Calculated properties

Crystal & Symmetry & Case & Theory & Lattice parameter along the a axis [Å] & c-axis length [Å] & Mean distance between the dopant and its 6 nearest neighbours [Å] & Lattice volume change on a per-atom basis [%] \\
\hline
hexagonal TiMoTe$_4$ & P$\bar{6}$m2 & vanadium replacing titanium, x_V = 25% & rVV10 & 3.682 & 13.87 & 2.757 & -1.116 \\